Computed values

Ge4Si5C3 in P3m1; SCAN (remark: doubtful); density of states within about 0.4 eV of the Fermi level 0.122 states/eV per atom